We ran HSE06 on r²SCAN geometries on an O vacancy holding one H (charge 0; as H on metal; the missing O was bonded to 1 In and 2 Zn; nearest metals Zn at 1.6 Å, Zn at 2.0 Å, In at 2.1 Å, Zn at 3.8 Å and In at 4.0 Å) in amorphous InGaZnO4 of low density (5.24 g/cm³) (remark: not checked against measurements; a learned potential made the glass; it may ionize in a larger cell; this form is never the stable one in HSE06) and found that its standard deviation of the complete electron paramagnetic resonance line shape from hyperfine coupling to indium, gallium and hydrogen nuclei is 737.2 mT, its root-mean-square width of the entire electron spin resonance spectrum arising from indium, gallium and hydrogen hyperfine interactions (neglecting the nucleus that broadens it most) is 29.4 mT and its participation ratio P of the spin distribution (~170-atom cell, whole cell = 1) is 0.026.